Calculated properties

regular O atom (as a self-trapping site) near the interface of amorphous Al2O3 on amorphous InGa3Zn2O8, 0.1 Å into the amorphous InGa3Zn2O8 from interface 1, at a site bonded to 1 Al + 1 Ga, Fermi level at the VBM of amorphous InGa3Zn2O8; r2SCAN (remark: one site in one model; not checked against measurements); formation energy from the neutral site as built (charge 0): 0.00 eV
regular O atom (as a self-trapping site) near the interface of SiO2 on the polar faces of 4H-SiC, 0.9 Å into the amorphous SiO2 from interface 1, the Si face, (0001), of 4H-SiC against SiO2, at a site bonded to 2 Si, Fermi level at the VBM of 4H-SiC; HSE06 (remark: one site in one model; not checked against measurements); formation energy from the neutral site as built (charge 0): 0.00 eV